Simulation summary

formula, symmetry, case, theory, result
Ti3Sn, Pmmn, -, MS-B86bl, density of states within about 0.4 eV of the Fermi level 1.068 states/eV per atom
ordered Sr₁.₅Ca₁.₅Zn, Pmma, periodic 2/2 multilayer, BEEF-vdW, density of states within about 0.4 eV of the Fermi level 1.014 states/eV per atom
VAgAu, C2/m, 2 + 2 superlattice, MS-B86bl, density of states within about 0.4 eV of the Fermi level 0.609 states/eV per atom
Nb1 Ni1 Pt1, Pmmm, periodic 1/1 multilayer, HSE06 hybrid DFT, density of states within about 0.4 eV of the Fermi level 0.482 states/eV per atom
Al1 Nb6 Sb1, Pm3̄, periodic 1/1 multilayer, HSE06 hybrid DFT, density of states within about 0.4 eV of the Fermi level 0.821 states/eV per atom
C2 Nb1 Si1, Pmc2₁, -, GGA-PBEsol, density of states within about 0.4 eV of the Fermi level 0.383 states/eV per atom
Bi2 Hf1, P4/nmm, -, HSE06 hybrid DFT, density of states within about 0.4 eV of the Fermi level 0.314 states/eV per atom; shear modulus (Hill average) 34.05 GPa; Young's modulus (Hill average) 89.61 GPa; elastic constant C11 115.3 GPa; elastic constant C12 85.91 GPa; elastic constant C13 42.91 GPa
cubic ScN, -, -, revTPSS, density of states within about 0.4 eV of the Fermi level 0.037 states/eV per atom
Pd1 Ta2, I4/mcm, -, HSE06 hybrid DFT, density of states within about 0.4 eV of the Fermi level 0.643 states/eV per atom
L12 TiIr₃, -, -, SOGGA, density of states within about 0.4 eV of the Fermi level 0.686 states/eV per atom
Ge1 Si1 Y1, P6/mmm, periodic 4/4 multilayer, HSE06 hybrid DFT, density of states within about 0.4 eV of the Fermi level 0.441 states/eV per atom
hcp In, P63/mmc, -, DFT-LDA, density of states within about 0.4 eV of the Fermi level 0.456 states/eV per atom
ZrPdPtGe2, I-4m2, -, BEEF-vdW, density of states within about 0.4 eV of the Fermi level 0.590 states/eV per atom
Mo2 Nb1, P3̄m1, -, r2SCAN meta-GGA, density of states within about 0.4 eV of the Fermi level 0.525 states/eV per atom
Co1 Ni1 Pt1, P6̄m2, -, DFT-LDA, density of states within about 0.4 eV of the Fermi level 1.342 states/eV per atom; spin polarisation near the Fermi level -65.32 %; largest spin moment on one atom 1.827 μB
Co1 Os3 Sc2, R3̄m, -, r2SCAN meta-GGA, density of states within about 0.4 eV of the Fermi level 0.706 states/eV per atom; spin polarisation near the Fermi level -23.08 %; largest spin moment on one atom 1.423 μB
Fe1 Ru1 Ta6, Amm2, periodic 1/1 multilayer, OFR2, density of states within about 0.4 eV of the Fermi level 0.692 states/eV per atom
Co2 Fe1 Ni1 Zr8, P422, periodic 1/1 multilayer, GGA-PBEsol, density of states within about 0.4 eV of the Fermi level 1.232 states/eV per atom
Ag2 In2 S1 Se1 Te2, R3m, periodic 1/1 multilayer, r2SCAN meta-GGA, density of states within about 0.4 eV of the Fermi level 0.277 states/eV per atom
MgHf2C, R-3m, -, HSE06 hybrid DFT, density of states within about 0.4 eV of the Fermi level 0.342 states/eV per atom
Ba1 Co2 Fe2 P4 Sr1, C222, periodic 2/2 multilayer, SOGGA, density of states within about 0.4 eV of the Fermi level 0.524 states/eV per atom
B1 Mn2, I4/mcm, -, PBEsol+SOC, density of states within about 0.4 eV of the Fermi level 0.976 states/eV per atom
Co1 Mo1 Rh1 W1, Pmmm, periodic 1/1 multilayer, BEEF-vdW, density of states within about 0.4 eV of the Fermi level 0.781 states/eV per atom
Au1 Cu2 Ga1 Se4, I4̄2m, -, TASK, density of states within about 0.4 eV of the Fermi level 0.549 states/eV per atom